{"compound": "HfZrO4", "space_group": "Pc", "system": "Sc on Hf's site next to W on Hf's site, polar orthorhombic phase, Hf and Zr in alternate (001) planes, charge +1, atom: O with 1 W at 1.81 Å, 1 Zr at 2.36 Å and 1 Sc at 2.38 Å, 1.8 Å from the defect", "method": "r2SCAN ΔSCF", "remark": "such values missed their lab check", "O 1s BE shift referenced to the same crystallographic site in the pristine host [eV]": 1.11, "O 1s core-level shift with respect to the site-averaged pristine bulk value [eV]": 0.89, "initial-state O 1s binding-energy shift with respect to the corresponding site in the pristine crystal [eV]": 1.55, "final-state contribution to the O 1s core-level shift relative to the same site in the perfect crystal [eV]": -0.44}